first transition state in the aqueous cleavage of the Ge-Ge bond of Ge(OH)3-GeH3 (a cluster model of germanium) by F⁻ with NH4⁺, 3 further explicit waters, etchant at 1 mol/L, its parts already together, associative path; at this point: Ge-F forms; B3LYP-D4/C-PCM; Ge–Ge distance to the leaving group 2.429 Å; imag. freq. (abs. value) 53 cm-1; germanium–fluorine separation along the forming bond 2.363 Å; angle between the forming bond and the leaving-group bond 80 °
interstitial H in amorphous In-Ga-Zn-O with an In:Ga:Zn atomic ratio of 3:1:1, 168-atom sample no. 3; r²SCAN + transition-state theory (remark: a learned potential made the glass; not checked against measurements); D(H⁺)/D(D⁺) at 100 °C 1.6; D(H⁺)/D(D⁺) at 200 °C 1.4